{"compound": "Ta5Pt", "space_group": "Cmmm", "method": "r2SCAN", "ρ [g cm⁻³]": 17.52, "average nearest-neighbour interatomic distance [Å]": 2.794, "cell length a [Å]": 4.616, "unit cell dimension b [Å]": 13.51, "unit-cell parameter c [Å]": 3.345, "mean first-shell distance at the Ta site [Å]": 2.992}
{"compound": "As1 Bi3 In4", "space_group": "R3m, rhombohedral", "method": "r2SCAN", "ρ [g cm⁻³]": 6.710, "average nearest-neighbour interatomic distance [Å]": 2.817, "cell length a [Å]": 4.663, "unit-cell parameter c [Å]": 45.77, "mean distance between the indium site and the 4 closest atoms [Å]": 2.860}
{"compound": "Al8 Sr3 Y1", "space_group": "P3m1, trigonal", "method": "r2SCAN", "ρ [g cm⁻³]": 3.472, "average nearest-neighbour interatomic distance [Å]": 3.010, "cell length a [Å]": 5.802, "unit-cell parameter c [Å]": 9.313, "mean distance between the strontium site and the 16 closest atoms [Å]": 3.425}
{"compound": "Fr2Li3IBr4", "space_group": "Cm", "method": "r2SCAN", "ρ [g cm⁻³]": 4.458, "average nearest-neighbour interatomic distance [Å]": 2.809, "cell length a [Å]": 16.32, "unit cell dimension b [Å]": 4.417, "unit-cell parameter c [Å]": 10.36, "lattice parameter β (conventional cell) [deg]": 114.3}
{"compound": "Hg2 Mg1 S6 Zn3", "space_group": "P3m1, trigonal", "method": "r2SCAN", "ρ [g cm⁻³]": 5.093, "average nearest-neighbour interatomic distance [Å]": 2.388, "cell length a [Å]": 3.950, "unit-cell parameter c [Å]": 19.65, "mean distance between the sulfur site and the 4 closest atoms [Å]": 2.435}
{"compound": "NbTi3Si4", "space_group": "Pmm2", "method": "r2SCAN", "ρ [g cm⁻³]": 4.793, "average nearest-neighbour interatomic distance [Å]": 2.664, "cell length a [Å]": 2.892, "unit cell dimension b [Å]": 8.380, "unit-cell parameter c [Å]": 4.987, "mean distance between the niobium site and the 12 closest atoms [Å]": 2.793}
{"compound": "Ir2 Ru1", "space_group": "Immm, orthorhombic", "method": "r2SCAN", "ρ [g cm⁻³]": 19.25, "average nearest-neighbour interatomic distance [Å]": 2.686, "cell length a [Å]": 2.701, "unit cell dimension b [Å]": 3.823, "unit-cell parameter c [Å]": 8.112, "mean distance between the ruthenium site and the 12 closest atoms [Å]": 2.701}
{"compound": "VRuPtPd", "space_group": "Pmmm", "method": "r2SCAN", "ρ [g cm⁻³]": 13.41, "average nearest-neighbour interatomic distance [Å]": 2.665, "cell length a [Å]": 3.740, "unit cell dimension b [Å]": 3.799, "unit-cell parameter c [Å]": 3.952, "mean distance between the vanadium site and the 12 closest atoms [Å]": 2.709}